Calculated properties

| formula | case | functional | remark | initial-state ΔBE(Ga 1s) vs. the Ga mean in the defect-free film [eV] | initial-state chemical shift of the Ga 1s XPS binding energy from the same atom's defect-free value [eV] |
|---|---|---|---|---|---|
| amorphous indium gallium oxide with an atomic In:Ga ratio of 1:5 | Ga atom (bonded to 4 O; 3.15 Å from the defect) at an O vacancy (charge +2; the missing O was bonded to 1 In and 2 Ga; nearest metals Ga at 2.1 Å, Ga at 2.3 Å, In at 2.4 Å, Ga at 3.1 Å and Ga at 3.2 Å) | r2SCAN | not checked against measurements; a learned potential made the glass; includes a lasting rearrangement of the glass; without the cell's charged background, about 0.2 eV higher per unit of positive charge; with the core hole its sign may differ | -0.43 | -0.14 |